First-principles data

HfCu4S4 (I-42m, no. 121); r²SCAN; root-mean-square displacement of Cu along one axis at 0 K 0.054 angstrom; root-mean-square displacement of Hf along one axis at 0 K 0.030 angstrom; root-mean-square displacement of S along one axis at 0 K 0.051 angstrom